Computed values

Crystal, Space group, Case, Theory, Result
LiNbO3-type ZnGeO₃, "R3c, no. 161", "rhenium at the germanium position (ReGe), site fraction 1/8", r²SCAN, a-axis length 5.042 Å; cell length c 13.17 Å; average distance from the dopant site to its 6 nearest neighbors 2.012 Å; relative variation of the volume per atom 1.957 %
La3Y6In9Bi2Te16, P1, far pair, r²SCAN, a-axis length 10.51 Å; lattice constant b 10.51 Å; cell length c 13.01 Å; d_min(Bi–Bi) 6.488 Å
tetragonal Zr₂N (zirconium nitride), "I4₁/amd, no. 141", "oxygen at the nitrogen position (ON), site fraction 1/10", r²SCAN, a-axis length 4.524 Å; cell length c 9.600 Å; average distance from the dopant site to its 6 nearest neighbors 2.277 Å; relative variation of the volume per atom -0.241 %
BaMgAg2V2O8, P-3, -, r²SCAN, a-axis length 5.509 Å; cell length c 7.216 Å
tetragonal CaCuAs (calcium copper arsenide), "I4₁md, no. 109", -, r²SCAN, a-axis length 4.110 Å; cell length c 14.30 Å; theoretical density 4.910 g/cc; mean nearest-neighbour distance 2.629 Å; minimum distance between any two atoms 2.374 Å
CrMnPd6, P4/mmm, "Cu substituting for Mn, 1 in 4", r²SCAN, a-axis length 3.892 Å; cell length c 7.777 Å; average distance from the dopant site to its 12 nearest neighbors 2.740 Å; relative variation of the volume per atom -0.446 %
TiTaZnC (titanium tantalum zinc carbide), -, "(11-20) film, thickness ≈ 9 Å, indices referred to the ordered cell", PBEsol, a-axis length 5.300 Å; lattice constant b 7.003 Å; mean nearest-neighbour distance 2.165 Å; vertical height h between the lowest and highest atoms 7.670 Å
tetragonal Fe-Pt-Pd-Ni compound Fe₅Pt₂PdNi₂, "P4mm, no. 99", "molybdenum at the iron position (MoFe) (next to 4 Fe and 8 Ni), 10% Mo doping", r²SCAN, a-axis length 2.663 Å; cell length c 18.32 Å; average distance from the dopant site to its 12 nearest neighbors 2.599 Å; relative variation of the volume per atom 1.125 %
HfSe3, P21/m, "Be substituting for Se (site 3 of 3), 1 in 24", r2SCAN+D3(BJ), a-axis length 5.338 Å; lattice constant b 3.694 Å; cell length c 9.307 Å; average distance from the dopant site to its 4 nearest neighbors 2.232 Å; relative variation of the volume per atom -3.605 %
full-Heusler VRu₂Ga, -, "manganese at the ruthenium position (Mn_Ru), site fraction 1/16", r²SCAN, a-axis length 5.961 Å; average distance from the dopant site to its 8 nearest neighbors 2.535 Å; relative variation of the volume per atom -0.623 %
rhombohedral Ba-Rh-Cu compound Ba₂RhCu₂, "R3̄m, no. 166", -, r²SCAN, a-axis length 4.339 Å; cell length c 28.35 Å
orthorhombic LiMnO₄ (lithium manganese oxide), "Cmcm, no. 63", "magnesium at the lithium position (MgLi), site fraction 1/8", r²SCAN, a-axis length 5.458 Å; lattice constant b 8.274 Å; cell length c 6.304 Å; average distance from the dopant site to its 6 nearest neighbors 2.072 Å; relative variation of the volume per atom -0.195 %
triclinic La₂W₂O₉, -, "titanium at the tungsten position (TiW) (5-fold site), site fraction 1/4", HSE06, a-axis length 7.041 Å; lattice constant b 7.438 Å; cell length c 7.218 Å; average distance from the dopant site to its 5 nearest neighbors 1.883 Å; relative variation of the volume per atom 0.645 %
trigonal CsMnVCl₆ (cesium manganese vanadium chloride), "P312, no. 149", -, r²SCAN, a-axis length 6.397 Å; cell length c 7.866 Å; theoretical density 2.689 g/cc; mean nearest-neighbour distance 2.530 Å; minimum distance between any two atoms 2.397 Å
orthorhombic InGa₂P₂As, "Imm2, no. 44", -, HSE06, a-axis length 3.997 Å; lattice constant b 4.012 Å; cell length c 17.14 Å; theoretical density 4.725 g/cc; mean nearest-neighbour distance 2.428 Å; mean bond length at the Ga site for 4-fold coordination 2.412 Å
tetragonal Ni-Cu-Zn compound Ni₄Cu₄Zn, "I4/mmm, no. 139", "palladium at the copper position (PdCu), site fraction 1/12", r²SCAN, a-axis length 7.510 Å; cell length c 3.587 Å; average distance from the dopant site to its 12 nearest neighbors 2.551 Å; relative variation of the volume per atom 1.413 %